transition-state theory on optB88-vdW//r2SCAN+rVV10 (no better than guessing on published processes) gives the initial uptake of tricarbonyl(trimethylenemethane)ruthenium after the inhibitor acetic acid (100 Pa; a full layer wherever it stays) on H/Si(100)-(2×1) (1 H per dimer atom) vs a-SiO2 (OH density 4.1 nm⁻²) (precursor pressure at the surface 10 Pa) (remark: r2SCAN+rVV10 missed its lab check on sticking probabilities; first steps on ideal surfaces, not a film's selectivity; one patch of a glass that a learned potential made; the limits are for a further step that takes 1 s or no time; the reference surface relaxed to a lower form; the slab has a lower form; this approach missed its lab check on selectivity; uptake on H-terminated Si is rough; uptake on SiO2 may be too high) a lower limit of log10 of the uptake rate on H-terminated Si over that on SiO2 (150 °C) of 0.4 and a upper limit of log10 of the uptake rate on H-terminated Si over that on SiO2 (150 °C) of 1.9.